Computed values

(101) surface of α-cristobalite SiO2 with 4.9 Q³ silanols per nm², reaction O-Ta(NMe2)4* + H2 → O-TaH(NMe2)3* + HNMe2 (co-reactant's ligand exchange; following O-H* + Ta(NMe2)5 → O-Ta(NMe2)4* + HNMe2; the grafted Ta is bonded to one O of the surface), slab area 1.63 nm² per cell by HSE06-D3(BJ)//r²SCAN+rVV10 => calculated energy gap of the unreacted thin slab including surface states 4.72 eV, E_HOMO − E_vac of the slab before the reaction step -5.68 eV, E_LUMO of the slab vs. vacuum (before the step) -0.96 eV, calculated thin-slab band gap with surface states for the activated complex 3.94 eV, calculated E_gap (thin slab, incl. surface states, after reaction, any gas product removed) 4.59 eV, E_HOMO (slab, vs. vacuum, after reaction, any gas product removed) -5.83 eV